Calculated properties

Compound; Space group; Method; Result
InGa2N3; Pna21; Boltzmann equation in r2SCAN+rVV10; "proportion of κL due to wave-like phonon tunnelling at 300 K (Boltzmann equation, r2SCAN) 0.28 %; anisotropy factor κ_lat(max)/κ_lat(min) at T = 300 K from the BTE with the r2SCAN meta-GGA 1.22; smallest principal value of the lattice thermal conductivity tensor at 300 K from the Boltzmann transport equation with r²SCAN 55.83 W m⁻¹ K⁻¹; r2SCAN BTE mode-averaged phonon linewidth normalized by frequency at 300 K 0.23 %; average lattice thermal conductivity at 300 K (r2SCAN+rVV10) 60.4 W m⁻¹ K⁻¹"
delafossite AuAlO2; R-3m; DFT (r2SCAN); formation energy per atom -2.08 eV/atom
SrAlSi5; Pnma; DFT (r2SCAN); formation energy per atom -0.14 eV/atom
La2Ga2Te; R-3m; r2SCAN+rVV10; computed energy band gap 0.00 eV